compound, symmetry, functional, calculated band-gap energy [eV], experimental value
Cu2W2O7, C2/m, HSE06, 1.80, -
AgGaS2 (silver thiogallate), P2_1/c, HSE06, 2.09, "AgGaS2 (chalcopyrite, I-42d): band gap = 2.75 eV"